Calculated properties

Crystal & Symmetry & Case & Functional & Remark & Result \\
\hline
Ta3ZnN & Cmcm & (130) surface & r2SCAN meta-GGA & on (130), next to Ta & r2SCAN activation energy for dissociation of adsorbed H$_2$O 0.33 eV; r2SCAN energy of H$_2$O fragments coadsorbed on neighboring sites -2.38 eV; r2SCAN TS energy for H$_2$O dissociation relative to the gas-phase molecule and clean surface -0.48 eV \\
monoclinic GaCu$_2$S$_3$ & Cc & (010) surface & r2SCAN meta-GGA & on the CuGaS2 side of (010), nearest to Ga and S & r2SCAN activation energy for dissociation of adsorbed H$_2$O 0.82 eV; r2SCAN TS energy for H$_2$O dissociation relative to the gas-phase molecule and clean surface -0.16 eV; r2SCAN energy of H$_2$O fragments coadsorbed on neighboring sites -0.52 eV \\
triclinic ordered PbMg$_{0.5}$Zn$_{3.5}$SnO$_4$ & P1 & (001) surface & r2SCAN meta-GGA & on the ZnO side of (001), O next to Zn, H to O & r2SCAN activation energy for dissociation of adsorbed H$_2$O 0.30 eV; r2SCAN energy of H$_2$O fragments coadsorbed on neighboring sites -1.17 eV \\
monoclinic GaIr$_4$Ge$_3$ & Pm & (001) surface & r2SCAN meta-GGA & on the Ga side of (001), O next to Ga, H to Ir & r2SCAN activation energy for dissociation of adsorbed H$_2$O 0.51 eV; r2SCAN TS energy for H$_2$O dissociation relative to the gas-phase molecule and clean surface -0.08 eV; r2SCAN energy of H$_2$O fragments coadsorbed on neighboring sites -1.05 eV \\
orthorhombic Sn$_3$Co$_2$Mn & Cmmm & (001) surface & r2SCAN meta-GGA & on the MnCo2Sn side of (001), O next to Mn, H to Co and Mn & r2SCAN activation energy for dissociation of adsorbed H$_2$O 0.83 eV; r2SCAN activation energy for H$_2$O dissociation from the gas phase 0.32 eV; r2SCAN TS energy for H$_2$O dissociation relative to the gas-phase molecule and clean surface 0.32 eV \\
monoclinic AgCuPtPdNa$_2$ & P2$_1$/m & (010) surface & r2SCAN meta-GGA & on (010), O next to Ag and Na, H to Pt & r2SCAN activation energy for dissociation of adsorbed H$_2$O 0.48 eV; r2SCAN TS energy for H$_2$O dissociation relative to the gas-phase molecule and clean surface -0.2 eV \\
tetragonal Be$_2$Ni$_3$ & I4/mmm & (001) surface & r2SCAN meta-GGA & on the first side of (001), nearest to Ni & r2SCAN activation energy for dissociation of adsorbed H$_2$O 0.45 eV; r2SCAN TS energy for H$_2$O dissociation relative to the gas-phase molecule and clean surface -0.09 eV; r2SCAN energy of H$_2$O fragments coadsorbed on neighboring sites -1.17 eV \\